First-principles data

Crystal  System  Method  Remark  Bader atomic charge q(N) in the electronic ground state [e]  Final-state partial charge on N from Bader analysis, including the charge of the core hole [e]  Bader electrons gained by the adsorbate upon core-hole creation (overestimates the charge transfer)
bare CoSi2(111), ending in a Si-Co-Si trilayer  N atom (bonded to N and O) of intact adsorbed N2O, coverage 0.91 per nm²  r²SCAN on r²SCAN+rVV10 geometries  at best metastable, as a reacted form is lower  0.23  -0.24  0.99